Simulation summary

PBEsol against the same mixture relaxed again predicts that BaOTeZn in P6₃mc, No. 186 (compare: mixture) has a PBEsol energy relative to the mixture of competing phases of -29 meV per atom.
r²SCAN+rVV10 predicts that Ga4SnSb2Se in I-42m has a mean atomic volume of 27.5 A^3/atom.